DFT results

Formula	Case	Method	Remark	Result
AlO/RuAl(100) (Al-terminated)	-	rev-vdW-DF2	-	shortest bond between an Al atom of the adsorbate and an Al atom of the surface 2.76 angstrom; minimum bond length from adsorbed-species oxygen to surface aluminum 1.93 angstrom; Al–O bond length in the adsorbate 1.82 angstrom
Al(dmap)(CH3) adsorbed on Al-terminated θ-CuAl2(001)	dmap: 1-dimethylamino-2-propoxide	rev-vdW-DF2	-	shortest bond between an Al atom of the adsorbate and an Al atom of the surface 2.60 angstrom; minimum bond length from adsorbed-species oxygen to surface aluminum 1.90 angstrom; Al–C bond length in the adsorbate 1.99 angstrom; longest C–C bond in the adsorbed species 1.53 angstrom; Al–O bond length in the adsorbate 1.89 angstrom; C–O bond length in the adsorbate 1.45 angstrom
Al(CH3CH(CH2)CH3)3 adsorbed on Al-terminated γ-TiAl(110)	-	rev-vdW-DF2	some starts fell apart, so it may be short-lived	shortest bond between an Al atom of the adsorbate and an Al atom of the surface 2.72 angstrom; minimum bond length from adsorbed-species aluminum to surface titanium 3.03 angstrom; minimum bond length from adsorbed-species carbon to surface aluminum 2.36 angstrom; length of the longest Al-C bond within the adsorbed species 2.15 angstrom; longest C–C bond in the adsorbed species 1.55 angstrom
AlCp adsorbed on Al-terminated Al3Ta(110)	-	rev-vdW-DF2	-	shortest bond between an Al atom of the adsorbate and an Al atom of the surface 2.50 angstrom; minimum bond length from adsorbed-species aluminum to surface tantalum 2.60 angstrom; longest C–C bond in the adsorbed species 1.45 angstrom; Al–C bond length in the adsorbate 2.12 angstrom
AlH3 on the mixed aluminum/scandium-terminated Al3Sc (111) surface	-	rev-vdW-DF2	some starts fell apart, so it may be short-lived	shortest bond between an Al atom of the adsorbate and an Al atom of the surface 2.66 angstrom; minimum bond length from adsorbed-species aluminum to surface scandium 2.68 angstrom; minimum bond length from adsorbed-species hydrogen to surface scandium 2.06 angstrom; minimum bond length from adsorbed-species hydrogen to surface aluminum 1.88 angstrom; length of the longest Al-H bond within the adsorbed species 1.94 angstrom
Al[N(CH3)2]2Cl adsorbate on the Al-terminated Al3Ti(110) slab	-	rev-vdW-DF2	-	shortest bond between an Al atom of the adsorbate and an Al atom of the surface 2.83 angstrom; minimum bond length from adsorbed-species aluminum to surface titanium 2.85 angstrom; minimum bond length from adsorbed-species nitrogen to surface aluminum 2.02 angstrom; Al–N bond length in the adsorbate 2.02 angstrom; C–N bond length in the adsorbate 1.48 angstrom; Al–Cl bond length in the adsorbate 2.20 angstrom
Al(acac)Cl2 adsorbed on Al/Rh-terminated RhAl(110)	acac: acetylacetonate	rev-vdW-DF2	-	shortest bond between an Al atom of the adsorbate and an Al atom of the surface 3.15 angstrom; minimum bond length from adsorbed-species carbon to surface rhodium 2.17 angstrom; minimum bond length from adsorbed-species oxygen to surface aluminum 1.91 angstrom; minimum bond length from adsorbed-species chlorine to surface rhodium 2.63 angstrom; longest C–C bond in the adsorbed species 1.52 angstrom; length of the longest Al-O bond within the adsorbed species 1.81 angstrom